{"formula": "near-interface Ge dangling bond with two Si and one Ge back-bonds at SiO₂ on strain-relaxed Si₀.₅Ge₀.₅(001)", "case": "0.5 Å into the Si0.5Ge0.5 from interface 2, total charge +1, reaction: Ge-H + H in a bond of the channel → bare Ge + H2", "xc": "HISS", "remark": "one path at one site in one model; the reactants have a lower arrangement; the same calculation in HSE06 missed its lab check", "energy of the reaction's starting state measured from an isolated uncharged dangling bond, H₂ in vacuum and a hole at the Si₀.₅Ge₀.₅ valence-band top [eV]": -0.50}